Simulation summary

B$_4$F$_2$Y$_3$ (Immm, No. 71) by r2SCAN => magnetic moment 0.0 μ_B/atom